Computed values

Task: estimate the PET-OMat-S (machine-learned potential) result for the (010) surface of Cd4HgS3Te2 [Cm] (6.5 Å film).
Answer: specific surface energy 0.25 J m-2

Task: estimate the r2SCAN result for the (11-20) surface of CoCu6Al [R-3m] (8.0 Å film).
Answer: DOS near EF (about ±0.2 eV) 0.357 states/eV per atom, spin polarization near EF -15.78 % and highest spin magnetic moment among all atomic sites 1.943 μ_B

Task: estimate the r2SCAN result for a neutral Se antisite on the Co site in Co4PdSe8 [I-4m2] (periodic cell with 26 atoms).
Answer: DOS near EF (about ±0.4 eV) 0.504 states/eV per atom

Q: What does r2SCAN give for a N substitutional on O (next to 2 Sb and 1 Sc) in ScSbO4 [C2/c] (1 out of 16)?
A: The net μ_spin per cell is 1 μ_B and the highest spin magnetic moment among all atomic sites is 0.708 μ_B.

Q: What does r2SCAN give for Cu substituting for Ir (site 1 of 2) in NbWIr3Co3 [Amm2] (1 in 12)?
A: The substitutional energy is 1.03 eV.

Task: estimate the r2SCAN result for BaMg2Sb2 [C2/c].
Answer: unit-cell parameter a 11.62 Å, length of lattice vector b 8.647 Å and c-axis lattice parameter 8.178 Å

Task: estimate the r2SCAN result for a neutral O vacancy (next to 2 Al and 2 Ni) in NiAl2O4 [Imma] (28-atom cell).
Answer: mean outward relaxation of the nearest neighbours around the defect -0.095 Å and largest host-atom relaxation distance 0.170 Å

Task: estimate the PBEsol result for a Mg substitutional on Sb in BaAuSbSe3 [P21/m] (1 out of 4).
Answer: DOS near EF (about ±0.4 eV) 0.068 states/eV per atom

Q: What does HSE06 give for the (0001) surface of β-Ge3N4 [P63/m] (7.7 Å film)?
A: The calculated smallest valence-to-conduction band gap at the same k-point is 2.228 eV.

Task: estimate the LDA result for the (100) surface of CaNiCN [P4/nmm] (5.1 Å film).
Answer: workfunction 3.32 eV

Task: estimate the PBEsol result for W substituting for Cu in delafossite CuInO2 [R-3m] (1 in 7).
Answer: substitutional energy 2.55 eV

Q: What does vdW-DF3-opt1 give for a neutral C interstitial defect in Ti3Pd5 [Ibam] (periodic cell with 32 atoms)?
A: The DOS near EF (about ±0.4 eV) is 0.760 states/eV per atom.

Task: estimate the rev-vdW-DF2 result for a (010) slab of BaAsF [C2/m] (6.7 Å slab).
Answer: conduction band minimum below the vacuum level 2.35 eV

Task: estimate the r2SCAN result for the (100) surface of WMo10 [C2/m] (4.8 Å film).
Answer: average nearest-neighbor distance ⟨dNN⟩ 2.542 Å, slab thickness d between the centres of the outermost atoms 4.113 Å and shortest interatomic distance 2.487 Å

Task: estimate the PBEsol result for ZrFe10Si2 [C2/m].
Answer: DOS near EF (about ±0.4 eV) 1.003 states/eV per atom, spin polarization near EF -15.09 % and highest spin magnetic moment among all atomic sites 2.131 μ_B

Q: What does r2SCAN give for Ca2CdSbBi [Cmc21] (remark: without LO-TO splitting)?
A: The highest phonon wavenumber at q = 0 (without LO–TO splitting) is 226 cm⁻¹.